Calculated properties

InGaAsP (Pmm2), 1 + 1 superlattice by DFT (PBEsol) → D_calc 5.034 g/cm³, average nearest-neighbour interatomic distance 2.472 Å, lattice parameter along the a axis 4.064 Å, b-axis length 4.073 Å, lattice parameter c 17.36 Å, average distance from As to its 4 nearest neighbors 2.527 Å